DFT results

We ran HSE06 on r2SCAN geometries on a Zn atom (bonded to 4 O and 1 H; to 6 O without the defect; 2.05 Å from the defect) at an O vacancy holding two H (charge 0; as two H on metals; the missing O was bonded to 2 Ga and 1 Zn; nearest metals Ga at 1.7 Å, Zn at 2.6 Å, Ga at 2.6 Å, Ga at 3.1 Å and Ga at 3.1 Å) in amorphous In-Ga-Zn-O (In:Ga:Zn = 1:2:1) (remark: such values missed their lab check; a learned potential made the glass; includes a lasting rearrangement of the glass) and found that its C_Q(⁶⁷Zn) is 19.0 MHz.

We ran DD-r2SCAN on silicon on the nitrogen site adjacent to an aluminum atom occupying a silicon lattice site in beta-Si₃N₄ (No. 176) (minimum-energy configuration at every charge state) (remark: the pair may not be bound; not checked against measurements) and found that its (0/2+) level relative to the valence band maximum is 2.40 eV, its pressure coefficient of the energy separation from the VBM up to the (+2/0) level is 30 meV/GPa and its rate of change with pressure of E_C − E_T for the (+2/0) level is -15 meV/GPa.

When the band of the O-C stretch of CH3 bonded to O (mixed with the Si-O stretch of O bonded to C and Si; 2 modes per cell) at the reacting site after the step Si-H* + SiPh(OMe)3 → Si-SiPh(OMe)2* + MeOH on Si(100)-(2×1):H with one H bonded to each Si of every dimer (simulation cell of 1.2 nm²) is calculated with rev-vdW-DF2 (remark: not checked against measurements; the product may have lower forms), the integrated IR absorption intensity per cell, polarised along the surface normal is 31 km/mol.

When substitutional Ir at the Co site 0.2 Å below the Al/Co-terminated CoAl(110) surface is calculated with BEEF-vdW on rescaled rev-vdW-DF2 geometries (remark: the same calculation in rev-vdW-DF2 missed its lab check on pure metals), the substitution energy ΔE_sub (Ir source: solid Ir, Co sink: bulk ferromagnetic Co) is -0.97 eV and the E_seg (vs. equivalent site 4.1 Å deep, negative when this site is preferred) is -0.37 eV.

We ran r²SCAN on an O vacancy near the interface of HfO2/SiO2 on Si(001) (model 2) (in amorphous HfO₂, 1.1 Å away from interface 3, which is the second interface between SiO₂ and HfO₂, with 2 bonds to Hf and 1 to Si) (remark: one site in one model; one charge is only metastable; includes a wider rearrangement of the stack; not converged with the cell's size; a lower structure may be missing; the same calculation in HSE06 missed its lab check) and found that its ε(+2/+1) − E_VBM, Si is 1.34 eV.

We ran HSE06 on the hydrogen interstitial adjacent to silicon on the hafnium site in hafnon (HfSiO₄) (minimum-energy configuration at every charge state) (remark: not checked against measurements) and found that its ε(+1/-1) − E_VBM at ΔV/V = -1.5% (hydrostatic) is 4.091 eV, its ε(+1/-1) − E_VBM at ΔV/V = +1.5% (hydrostatic) is 3.783 eV, its defect level E(+1/-1) − E_v, (001) biaxial strain of -2% is 4.412 eV, its defect level E(+1/-1) − E_v, (001) biaxial strain of +2% is 3.448 eV, its Fermi level above E_V at which the stable charge state changes between +1 and -1, for the lowest-energy defect orientation at -1% strain under uniaxial stress along [100] is 4.071 eV and its Fermi level above E_V at which the stable charge state changes between +1 and -1, for the lowest-energy defect orientation at +1% strain under uniaxial stress along [100] is 3.854 eV.

When a nitrogen atom occupying an oxygen lattice site adjacent to a calcium atom occupying an yttrium lattice site in cubic Y₂O₃ (charge +2, spin 1, on the Y site with 6 O at a mean 2.28 Å, about C1 symmetry, nucleus: O with 1 N at 1.26 Å, 1 Ca at 2.39 Å and 2 Y at 2.62 to 2.63 Å, 1.26 Å from the atom with the most spin) is calculated with r2SCAN on HSE06 geometries (remark: in a test radical the isotropic part was over 25% off the all-electron value), the isotropic hyperfine parameter a for ¹⁷O is -36.8 MHz and the uniaxial hyperfine constant b of the oxygen-17 nucleus (A∥ = a + 2b) is 24.3 MHz.

When monoclinic (P21/c) Hf₀.₅Zr₀.₅O₂ with S on 1.56% of the anion sites (relaxed lattice parameters and positions (zero stress), one Hf₁₆Zr₁₆O₆₃S SQS, no configurational averaging) is calculated with r2SCAN+rVV10, the average effective coordination number of Hf is 6.7, the average bond length l_av of Hf is 2.132 Å, the average effective coordination number of Zr is 6.7, the average bond length l_av of Zr is 2.147 Å, the average effective coordination number of O is 3.4 and the average bond length l_av of O is 2.138 Å.

When an O atom (bonded to 1 In and 2 Ga at 1.84 to 2.11 Å) (the lower in coupling of 2 such) in amorphous In-Ga-Zn-O (In:Ga:Zn = 2:3:1) (non-defective cell, melt-quench realization 6) is calculated with LAK on r2SCAN geometries (remark: such values missed their lab check; a learned potential made the glass), the ¹⁷O quadrupole coupling constant (C_Q) is 3.80 MHz.

We ran ωB97M-V/SMD//B3LYP-D4 on the intermediate formed during Hf–O scission of the HfO₂ model cluster HfF₃-OHf(OH)₃ by aqueous HF (3 further explicit waters, etchant at 1 mol/L, a path on which the metal first binds the new group; at this point: with the bond whole and a new group other than water on the metal) and found that its Hf–O(leaving group) Wiberg bond index is 0.48, its charge of the central Hf in Knizia's intrinsic atomic orbital scheme is 1.89 e and its IAO partial charge of the leaving oxygen atom is -0.82 e.

When GaN (P63mc) with Zr on 6.25% of the Ga sites (2.7×10²¹ cm⁻³) (periodic array of neutral dopants, at the undoped r2SCAN lattice, no spin-orbit coupling) is calculated with r²SCAN (remark: the same calculation in HSE06 missed its lab check; the band is ill-defined, so it's taken as rigid; dopant states pin the Fermi level, so the carrier count is an estimate), the Fermi level relative to the valence band maximum is 3.978 eV and the blue shift of the absorption edge is 1.889 eV.

We ran HSE06 on a near-interface B–H complex (B on the Si site) in Si₄O₅N₂/Si(001) (7.7 Å deep in Si, measured from interface 1) (remark: one site in one model; shallow levels aren't counted) and found that its single stable charge state over the full range of E_F in the Si gap is 0.00 e.

We ran r2SCAN on r2SCAN+rVV10 geometries on a C atom (bonded to N and 3 C; one of 2 alike) of intact adsorbed SiH2(NHtBu)2 on dried amorphous SiO2, with strained, exposed Si and 1.4 free OH per nm² (coverage 0.69 per nm²) (remark: one small patch, and a learned potential made the glass; the surface is metastable, as it has a lower form) and found that its ground-state partial charge on C from Bader analysis is 0.40 e, its QTAIM charge of C in the presence of the core hole, including the hole's charge is -0.70 e, its Bader electrons gained by the adsorbate upon core-hole creation (overestimates the charge transfer) is 0.09 and its peak-to-peak variation of the initial-state carbon 1s shift among like atoms is 0.30 eV.

When the hydrogen interstitial adjacent to a nitrogen atom occupying an oxygen lattice site in cuprite (Cu₂O) (charge 0, Cs symmetry, local vibrational mode: the 3rd highest of 5, a bend or wag of H across its bond to N) is calculated with r²SCAN (remark: the structure may be metastable in r2SCAN), the wave number within the harmonic approximation is 806 cm^-1 and the harmonic frequency ω with nitrogen-15 substituted for the defect's nitrogen-14 atom is 797 cm^-1.

When an oxygen monovacancy adjacent to a hafnium atom occupying a gallium lattice site in monoclinic Ga₂O₃ (Ga site with 6 O neighbours at a mean 2.00 Å and O site with 3 Ga neighbours at a mean 1.87 Å, magnetic moment 1 μ_B at q = +2 and 0 μ_B at q = +1, metastable configuration at q = +2) is calculated with DD-r2SCAN (remark: one charge is never the lowest (negative U); the pair isn't bound at some charges), the (1+/2+) level relative to the valence band maximum is 2.31 eV and the (1+/2+) level's depth below the conduction band minimum is 3.23 eV.

When a Ga atom (bonded to 4 O at 1.80 to 1.89 Å) (the highest in coupling of 3 such) in amorphous In-Ga-Zn-O (In:Ga:Zn = 2:1:2) (non-defective cell, melt-quench realization 6) is calculated with r2SCAN with semicore states (remark: such values missed their lab check; a learned potential made the glass), the ⁷¹Ga QCC (C_Q) is 19.8 MHz.

When the etch step *RuOCl + *Cl → RuOCl2(g) (the Ru is an adatom, and takes Cl from the terrace) on Ru(101̄0) with 1.1×10¹⁴ Cl/cm² on its terrace (cell area 0.92 nm²) is calculated with rev-vdW-DF2//r2SCAN+rVV10 (remark: not checked against measurements; its electronic state is in doubt; r2SCAN+rVV10's magnetism here may be an artefact; the open-shell product is less sure), the E_a,overall (largest rise from any state to a later one, incl. desorption) is 7.01 eV.

When an O vacancy with one H 3.6 Å away (charge 0; as H on metal; the missing O was bonded to 1 In, 1 Ga and 2 Zn; the metals nearest to the vacant site are In at 2.0 Å, In at 2.0 Å, Zn at 2.1 Å, Ga at 2.6 Å and Zn at 3.3 Å) in amorphous In-Ga-Zn-O (In:Ga:Zn = 1:1:2) is calculated with r²SCAN (remark: not checked against measurements; a learned potential made the glass; it may ionize in a larger cell; this form is never the stable one in HSE06), the RMS field spread σ_B of the whole In, Ga and H EPR hyperfine pattern about its center of gravity is 247.5 mT, the RMS field spread σ_B of the whole In, Ga and H EPR hyperfine pattern about its center of gravity (largest single-nucleus contribution excluded) is 142.5 mT and the participation ratio P of the spin distribution (~160-atom cell, whole cell = 1) is 0.094.

When a 5-layer stack of H-MoTe2 in AbA BcB CaC BcB AbA stacking (sites labeled bottom to top, uppercase for anions and lowercase for cations) is calculated with r2SCAN+rVV10, the lattice parameter fixed to that of the isolated monolayer is 3.536 Å.

When Mg on Zr's site next to Ta on Zr's site in monoclinic ZrO2 (P21/c) (charge -2, spin 1/2, about C1 symmetry, nucleus: Mg with 6 O at 2.04 to 2.28 Å, part of the defect, 3.17 Å from the atom with the most spin) is calculated with DD-PBE0 on HSE06 geometries, the ²⁵Mg nuclear quadrupole coupling constant is 3.58 MHz and the Voronoi spin population of the atom is 0.001 electrons.

When the gas-phase reaction Si(CH3)2(N(CH3)2)2 + Si(OH)3(Si(OH)3) → Si(CH3)2(N(CH3)2)(Si(OH)3) + Si(OH)3(N(CH3)2) (second reactant: a molecular model of an oxygen vacancy, which is an Si-Si bond; surface modeled: silica) is calculated with PBE0-D3(BJ)//ωB97X-D3(BJ) (remark: not checked against measurements), the ΔH of reaction at 298 K is -7.7 kJ mol⁻¹.

We ran B3LYP-D4/C-PCM with no outer waters on [Pt(HSO₄)(H₂O)₃]⁺(aq) (square planar, singlet, ligand bound by 1 sulfuryl O, protonated at sulfuryl O; ligand, in any protonation state: sulfate) and found that its Pt–O(sulfuryl) bond length is 2.033 Å, its shortest Pt–O(aqua) bond length is 2.040 Å and its longest Pt–O(H2O) bond is 2.045 Å.

We ran r2SCAN+rVV10 on a single Mg adatom on the Os(0001) surface (remark: this method missed its lab check on barriers) and found that its adatom migration barrier for hopping in the most favorable direction is 0.101 eV.

We ran HSE06-D3(BJ)//r2SCAN+rVV10 on the reaction OH* + N2H4 → NHNH2* + H2O (surface group's replacement) on hydroxylated rutile SnO₂(110) with 4.7 terminal OH and 4.7 bridging OH per nm² (surface supercell of 1.29 nm²) (remark: not checked against measurements; sensitive to the slab's thickness) and found that its binding energy before reaction (negative if bound) is -0.69 eV, its energy change from the separated reactants to the separated products, at the energetically preferred site found is -0.12 eV and its reaction energy ΔE, separated reactants → adsorbed products (before desorption) is -0.26 eV.